In the lab, Si (Fd-3m) shows a longitudinal speed of sound of 9 km/s (anisotropic), a transverse speed of sound of 5.39 km/s (single crystal) and a Debye temperature of 645 K (single crystal, 280 K). Within r2SCAN meta-GGA, open-framework silicon (Si24) is found to have a Pugh ratio (K/G) of 1.53, a longitudinal sound velocity of 8.71 km/s, a transverse wave speed c_T of 5.15 km/s, a Debye sound velocity v_D of 5.70 km/s, a Θ_D of 618 K and a minimum lattice thermal conductivity of 1.4 W/m·K. Within r2SCAN meta-GGA, Cu6Zn3Sn3Se4S8 [Cm] is found to have a density of states effective mass for electrons of 0.082 m₀, a CB effective density of states at 300 K of 5.8e+17 cm⁻³, a ΔE to next CB of 0.84 eV, a hole effective mass m_p* of 0.65 m₀, a DOS effective mass m*_DOS (holes) of 1.1 m₀ and an effective DOS N_v (T = 300 K) of 2.9e+19 cm⁻³. Ba3InS4Cl [I4/mcm] was studied in r2SCAN+rVV10, where its magnitude of e²qQ/h at the S site equals 12.4 MHz, its highest NQR transition frequency for S equals 6.20 MHz, its chlorine electric field gradient (V_zz) equals -0.116 ×10²¹ V/m², its η_Q(Cl) equals 0.00, its magnitude of e²qQ/h at the Cl site equals 0.229 MHz and its highest NQR transition frequency for Cl equals 0.115 MHz. Iridium-193 Mössbauer spectra of Ir2VTaGe2 [Pm, monoclinic] was studied in r2SCAN meta-GGA, where its ⟨δ⟩ relative to Ir metal equals 1.35 mm/s. SnAlPd5 [P4/mmm, tetragonal] was studied in r2SCAN meta-GGA, where its palladium 4d occupation number per atom equals 9.4, its normalized first moment of the occupied Pd 4d projected density of states about E_F equals -2.71 eV, its aluminum 3p occupation number per atom equals 1.9, its normalized first moment of the occupied Al 3p projected density of states about E_F equals -3.78 eV, its tin 5s occupation number per atom equals 1.4 and its normalized first moment of the occupied Sn 5s projected density of states about E_F equals -7.68 eV. Within r2SCAN+rVV10, Ca2LaZn2Si2 [R-3m] is found to have an interband ε_2 averaged over 800–2500 nm of 22. GaRh4Y4 [C2/m, monoclinic] was studied in r2SCAN meta-GGA, where its CIELAB lightness L* equals 77, its a* coordinate in CIELAB color space equals 1, its b* coordinate in CIELAB colour space equals 0.00 and its chroma C* equals 1. Bi2MnCl8 [C2/m] was studied in r2SCAN+U+rVV10 shifted to the HSE06 gap, where its n (λ = 589 nm, E at 30° to c) equals 2.13, its refractive index at 589 nm in a direction 34° from the a axis equals 2.25 and its refractive index along the b axis at 589 nm equals 2.28. Within r2SCAN meta-GGA, cubic zirconium pyrophosphate [Pa-3, cubic] is found to have an average net Bader charge per Zr atom of 2.86 e, an average net Bader charge per P atom of 3.94 e and an average net Bader charge per O atom of -1.53 e. CuY8Te4Se3 [R-3m, rhombohedral] was studied in r2SCAN+rVV10, where its Re(ε) at 633 nm equals -0.26 and its dielectric loss factor ε″ at 633 nm wavelength equals 5.3. cubic potassium hexabromopalladate(IV) was studied in r2SCAN+rVV10 shifted to the HSE06 gap, where its long-wavelength refractive index equals 2.37, its ε_∞ equals 5.62, its refractive index at 589 nm equals 3.13, its threshold energy for direct absorption of 1 per micrometer equals 1.84 eV, its calculated E_onset − E_g equals 0.65 eV and its threshold energy for direct absorption of 10 per micrometer equals 2.09 eV. Nb5Si2Sb [I4/mcm] was studied in r2SCAN meta-GGA, where its unscreened plasma frequency equals 4.06 eV, its √⟨v_F²⟩ equals 4.77 ×10⁵ m/s, its ρ_0 × λ equals 14.9 ×10⁻¹⁶ Ω m², its min. plasma freq. equals 3.93 eV, its largest principal plasma frequency equals 4.33 eV and its ρ × λ (best axis) equals 13.5 ×10⁻¹⁶ Ω m². Within r2SCAN meta-GGA, AlGa2Ca8 [C2/m, monoclinic] is found to have an Al atomic magnetic moment μ(Al) of -0.10 Bohr magnetons. C28H28Cl6Fe2N4O2S2 [P-1, triclinic] was studied in r2SCAN + spin-orbit coupling, where its valence-band spin-splitting energy equals 0.00 meV, its valence-band spin-splitting constant equals 0.00 eV Å, its spin splitting Δ_CB equals 0.00 meV and its k-linear conduction-band spin-splitting coefficient equals 0.00 eV Å. Cs2SnSe3 [C2/m] was studied in r2SCAN+rVV10, where its pressure derivative of the band gap equals 44.1 meV/GPa, its calculated band gap volume deformation potential equals -0.62 eV, its calculated volume deformation potential of the minimum direct band gap equals -0.62 eV and its K equals 14.0 GPa. Pd8YCaB2 [P6/mmm, hexagonal] was studied in r2SCAN meta-GGA, where its calculated energy band gap equals 0.0 eV. Within r2SCAN meta-GGA, BiAg5S4 [Immm, orthorhombic] is found to have an energy above the convex hull of 71 meV/atom, a cohesive energy of 2.98 eV per atom, a ρ_calc of 6.74 g/cc and an E_form (SOC) of -0.100 eV per atom. FeGaSbO6 [C2/c] was studied in r2SCAN+U, where its energy above the convex hull equals 178 meV/atom, its ρ_calc equals 5.91 g/cc and its E_form (SOC) equals -1.555 eV per atom. Within r2SCAN+rVV10, C5H5Br2N [Pca2_1, orthorhombic] is found to have an effective mass of electrons of 7.00 m₀. Sc3Ni2Ga7 [Cmmm] was studied in r2SCAN meta-GGA, where its imaginary dielectric function ε_2 (interband only) at 0.5 eV equals 46, its imaginary dielectric function ε_2 (interband only) at 0.75 eV equals 46, its imaginary dielectric function ε_2 (interband only) at 1 eV equals 33, its imaginary dielectric function ε_2 (interband only) at 1.25 eV equals 36, its imaginary dielectric function ε_2 (interband only) at 1.5 eV equals 29 and its imaginary dielectric function ε_2 (interband only) at 2 eV equals 16. AuCdCsSe2 [Cmme, orthorhombic] was studied in r2SCAN+rVV10, where its calculated energy band gap equals 2.2 eV. Within HSE06 hybrid DFT, Ce2PmSm3N6 [C2/m] (remark: 4f levels left out) is found to have a calculated energy band gap of 0.0 eV. Zr2ON2 [C2/m] was studied in HSE06 hybrid DFT, where its calculated minimum vertical gap between the valence and conduction bands equals 3.04 eV and its calculated band-gap energy (incl. SOC) equals 2.81 eV. Within r2SCAN meta-GGA, ordered Ba0.5Ca0.5Zn [Amm2, orthorhombic] is found to have a volume-specific absorption cross-section σ_abs/V of a small sphere in H₂O (400–700 nm) of 37 μm²/μm³ and a volume-specific absorption cross-section σ_abs/V of a small sphere in H₂O (700–1350 nm) of 7.0 μm²/μm³. ordered Ta1.5Nb1.5Ru [Immm, orthorhombic] was studied in r2SCAN meta-GGA, where its maximum ρλ over the transport axes equals 20.4 ×10⁻¹⁶ Ω m². Within r2SCAN + spin-orbit coupling, LaIn2AlS6 [C2/c] is found to have a valence-band spin-splitting energy of 0.00 meV, a valence-band spin-splitting constant of 0.00 eV Å, a spin splitting Δ_CB of 0.00 meV and a k-linear conduction-band spin-splitting coefficient of 0.00 eV Å. MgY14La [Amm2, orthorhombic] was studied in r2SCAN meta-GGA, where its magnetic moment equals 0.0 μ_B/atom. NiRb2Br2Cl2 [Cmmm, orthorhombic] was studied in r2SCAN+U+rVV10, where its average net Bader charge per Rb atom equals 0.86 e, its average net Bader charge per Ni atom equals 1.04 e, its average net Bader charge per Br atom equals -0.65 e and its average net Bader charge per Cl atom equals -0.72 e. SrYAgS3 [C2/m] was studied in r2SCAN meta-GGA, where its calculated minimum vertical gap between the valence and conduction bands equals 1.21 eV. GaCa3P3 [Pnma, orthorhombic] was studied in r2SCAN meta-GGA, where its splitting of the top two valence bands equals 0.02 eV. Within r2SCAN meta-GGA, CaAu9Bi2 [P63/mmc] is found to have a Re(ε) at 633 nm of -2.5 and a dielectric loss factor ε″ at 633 nm wavelength of 21. AgNaC2 [P4/mmm, tetragonal] was studied in r2SCAN meta-GGA, where its compression modulus equals 42 GPa.